First-principles data

| Formula | Space group | System | Theory | Remark | Formation energy [eV] |
|---|---|---|---|---|---|
| tetragonal Al₃In₂N₅ | No. 119 | point defect Va(N) (q = 0) (site 3 of 3), 50-atom cell, chemical potentials of the pure elements | DFT (LDA) | doubtful: it includes the strain energy of another functional's geometry | 3.43 |
| tetragonal Sn₃Pd₄ScBa₂ | No. 115 | point defect Pd(Sn) (q = 0) (5-fold site), 30-atom cell, chemical potentials of the pure elements | DFT (r2SCAN) | - | 1.28 |
| monoclinic Al₂Cu₃Au | No. 15 | point defect Va(Al) (q = 0), 48-atom cell, chemical potentials of the pure elements | PET-MAD-S 1.6 (machine-learned potential) | - | 1.24 |
| cubic InAuPdY | No. 216 | point defect Va(Pd) (q = 0), 32-atom cell, chemical potentials of the pure elements | MACE-MPA-0 (machine-learned potential) | - | 0.98 |
| monoclinic Zn₅SSe₂Te₂ | No. 8 | point defect Teᵢ (q = 0), 30-atom cell, chemical potentials of the pure elements | r²SCAN+D4 | - | 2.76 |
| monoclinic Ge₅Si₇ | No. 3 | point defect Liᵢ (q = 0), Ge-rich environment, 48 atoms per supercell | r²SCAN+SOC | doubtful: it includes the strain energy of another functional's geometry | 0.30 |
| monoclinic TaHf₄Se₁₀ | No. 12 | point defect Hᵢ (q = 0), 30-atom cell, chemical potentials of the pure elements | r²SCAN+D3(BJ) | - | 0.62 |
| Be2SeTe | P-4m2 | neutral Se vacancy, 32-atom cell, from the pure elements | MS1 | doubtful: it includes the strain energy of another functional's geometry | 5.15 |
| CsSrN9 | C2/c | neutral Ar interstitial, 44-atom cell, from the pure elements | DFT (r2SCAN) | - | 1.33 |
| trigonal Sn₆CuAu₂Ni₃ | No. 164 | point defect Va(Au) (q = 0), 36-atom cell, chemical potentials of the pure elements | DFT (r2SCAN) | - | 1.16 |
| monoclinic In₃AsSb₂ | No. 8 | point defect Sbᵢ (q = 0), 24-atom cell, chemical potentials of the pure elements | hybrid DFT (HSE06) | doubtful: it includes the strain energy of another functional's geometry | 1.95 |
| orthorhombic IrSr₂Ge | No. 38 | point defect Va(Sr) (q = 0) (next to 4 Ge and 3 Ir), 32-atom cell, chemical potentials of the pure elements | MACE-MPA-0 (machine-learned potential) | - | 1.98 |
| cubic Sn₂F₃Cl | No. 198 | point defect Clᵢ (q = 0), 24-atom cell, chemical potentials of the pure elements | DFT (r2SCAN) | - | 0.49 |
| Cs4BeP2 | R-3m | neutral Cs vacancy (11-fold site), 28-atom cell, from the pure elements | DFT (r2SCAN) | - | 1.77 |
| tetragonal Al₃GaP₂As₂ | No. 115 | point defect Al(Ga) (q = 0), 32-atom cell, chemical potentials of the pure elements | hybrid DFT (HSE06) | doubtful: it includes the strain energy of another functional's geometry | -0.45 |
| trigonal AlLiRb₂H₆ | No. 164 | point defect Al(Li) (q = 0), 60-atom cell, chemical potentials of the pure elements | hybrid DFT (HSE06) | - | 3.24 |
| orthorhombic Zn₅Mg₂Te₇ | No. 44 | point defect Va(Te) (q = 0) (site 4 of 4), 28-atom cell, chemical potentials of the pure elements | DFT-PBEsol | - | 3.13 |
| monoclinic CuScSrTe₃ | No. 11 | point defect Va(Te) (q = 0) (4-fold site), 24-atom cell, chemical potentials of the pure elements | DFT-PBEsol | - | 2.65 |
| WRu3Ge4 | R3 | neutral Ru-on-W antisite, 32-atom cell, from the pure elements | optB88-vdW | doubtful: it includes the strain energy of another functional's geometry | -1.03 |
| monoclinic Ni₇PdGe₂Si₆ | No. 6 | point defect Va(Ni) (q = 0) (next to 4 Ni and 6 Si), 32-atom cell, chemical potentials of the pure elements | DFT (r2SCAN) | - | 2.31 |
| orthorhombic Ag₂LiRbBr₄ | No. 23 | point defect Va(Ag) (q = 0), 32-atom cell, chemical potentials of the pure elements | r²SCAN+D3(BJ) | doubtful: it includes the strain energy of another functional's geometry | 0.91 |
| triclinic Zn₂SnCs₂Te₄ | No. 2 | point defect Va(Zn) (q = 0), 27-atom cell, chemical potentials of the pure elements | WC | doubtful: it includes the strain energy of another functional's geometry | 1.05 |
| Na2SiTeO6 | R3 | neutral Te vacancy, 40-atom cell, from the pure elements | TM | doubtful: it includes the strain energy of another functional's geometry | 12.04 |
| orthorhombic CdGdCsSe₃ | No. 63 | point defect Va(Cd) (q = 0), 36-atom cell, chemical potentials of the pure elements | MS0 | doubtful: it includes the strain energy of another functional's geometry | 3.01 |
| Si₂Se | - | point defect Si(Se) (q = 0) in a sheet, Se-rich environment, 24 atoms per supercell | BLYP | doubtful: it includes the strain energy of another functional's geometry | 2.03 |
| InGa5AlAs7 | R3m | neutral As vacancy (site 5 of 7), 42-atom cell, from the pure elements | DFT-PBEsol | doubtful | 1.55 |
| orthorhombic TaKO₃ | No. 65 | point defect Va(K) (q = 0), 30-atom cell, chemical potentials of the pure elements | hybrid DFT (HSE06) | doubtful: it includes the strain energy of another functional's geometry | 4.75 |
| hexagonal Ca₅P₃H | No. 193 | point defect Va(Ca) (q = 0) (5-fold site), 36-atom cell, chemical potentials of the pure elements | DFT (LDA) | doubtful: it includes the strain energy of another functional's geometry | 3.96 |
| monoclinic Sn₃Si₅CGe₇ | No. 8 | point defect Va(Ge) (q = 0) (site 1 of 7), 48-atom cell, chemical potentials of the pure elements | rSCAN | doubtful: it includes the strain energy of another functional's geometry | 1.33 |
| monoclinic GeSi₆C₆Sn | No. 8 | point defect Va(C) (q = 0) (site 4 of 6), 28-atom cell, chemical potentials of the pure elements | PET-OMat-S (machine-learned potential) | - | 3.73 |
| Ti4BTe2 | I4/m | neutral B interstitial, 28-atom cell, from the pure elements | mBEEF | doubtful: it includes the strain energy of another functional's geometry | 0.09 |
| HfZrCS | P-3m1 | neutral C vacancy (next to 6 Hf), 32-atom cell, from the pure elements | DFT (r2SCAN) | - | 3.66 |